Simulation summary

Compound; Space group; Method; Result
AlGaPN; I-4m2; PBEsol; "DOS within ~0.4 eV of E_F 0.312 states/eV per atom; highest Γ-point phonon frequency of the simulation cell 488.7 cm^-1"
HfTaAsP; P-6m2, hexagonal; MACE-MPA-0 (machine-learned potential); minimum optical phonon frequency ω_min at the Γ point (imaginary modes negative) 66.26 cm^-1
WNbMo3; R3m; MACE-MPA-0 (machine-learned potential); minimum optical phonon frequency ω_min at the Γ point (imaginary modes negative) 167.6 cm^-1
RbAlO2; I-42d; RPA@r²SCAN; ΔE_f -2.86 eV/atom